crystal & space group & system & functional & result \\
\hline
Y$_2$Pd$_2$Ga (101) & P4/mbm & d$_{slab}$ = 11.5 Å & HSE & electron work function 3.13 eV \\
ScZr$_2$Bi (001) & Cmcm & d$_{slab}$ = 4.3 Å & r²SCAN & surface energy per unit area 1.34 J/m^2 \\
Mn$_2$Ga$_2$Sn (10$\bar{1}$0) & P$\bar{3}$m1 & d$_{slab}$ = 3.8 Å & r²SCAN & surface energy per unit area 0.99 J/m^2 \\
RhCo$_2$Ni (110) & P4mm & d$_{slab}$ = 5.4 Å & rMS-RPBEl & electron work function 4.49 eV \\